First-principles data

PBEsol predicts that CaGeS2 (Fd-3m) has a m_h* (harmonic average over directions) of 0.978 m_e, an isotropic shear modulus μ (Hill approximation) of 42.02 GPa, an E_VRH of 104.3 GPa, a c11 of 162.8 GPa and a c12 of 19.10 GPa.
PBEsol gives antiperovskite Lu₃AlC a Poisson's ratio (Voigt–Reuss–Hill average) of 0.174, a longitudinal wave velocity of the polycrystalline aggregate of 4.662 km/s, a transverse elastic wave velocity in the polycrystal of 2.929 km/s and a Debye temperature (elastic) of 350.3 K.
r2SCAN predicts that Mn₃ZnSeTe₃ (P3m1, #156) (in the Cd₃ZnSeTe₃ lattice) has a maximum local spin moment of 4.525 Bohr magnetons and a median energy of optical transitions of 4.761 eV.
PET-MAD-S 1.6 (machine-learned potential) predicts that In₄Sb (P3̄m1, #164) has a ΔE_f of 0.07 eV per atom.